{"formula": "gas-phase reaction SeCl(NHtBu) → SeCl + NHtBu", "xc": "PBE0-D3(BJ)", "Se-N bond length to the leaving ligand in the reactant [Å]": 1.769, "total Wiberg-Mayer bond order to the leaving ligand": 1.12, "compliance-based force constant of the bond that breaks [N/m]": 377, "Q_Bader(L), L = leaving ligand, reactant geometry [e]": -0.28, "electronic dissociation energy to unrelaxed fragments [kJ/mol]": 287}